Calculated properties

[rev-vdW-DF2] I6InLu (space group C2), 2D form, 2 layers thick: valence band maximum below the vacuum level = 6.46 eV
[SevenNet-0 (machine-learned potential)] InPd2Pt6 (space group Imm2): polycrystalline shear wave velocity = 1.565 km/s, elastic-constant Debye temperature TD = 208.9 K
[MACE-MPA-0 (machine-learned potential)] (10-10) Al5PdY3 surface (space group P-62m), film thickness 18.1 Å: γ_surf = 1.25 J/m^2
[r²SCAN] (10-10) CdGa2HfO6 surface (space group P-3m1), film thickness 5.9 Å: electron affinity = 3.92 eV
[r²SCAN+SOC] Ag3Au3Ga (space group P6_3/m): average DOS within approximately ±0.4 eV of the Fermi level = 0.274 states/eV per atom
[PBEsol] (10-11) AlSi2Y surface (space group P-3m1), film thickness 13.5 Å (remark: doubtful): average DOS within approximately ±0.2 eV of the Fermi level = 0.426 states/eV per atom
[SevenNet-0 (machine-learned potential)] N4TiV2Zr (space group R-3m): elastic stiffness constant C44 = 79.49 GPa, VRH Poisson's ratio = 0.376
[r²SCAN] MoReS6Ta, neutral Mo on the S site (Mo_S) (next to 1 Re and 2 Ta) in a sheet, 27-atom supercell: thickness d from the bottommost to the topmost atom = 3.573 Å, average outward displacement of the defect's nearest neighbors = 0.022 Å, largest displacement of a host atom = 0.106 Å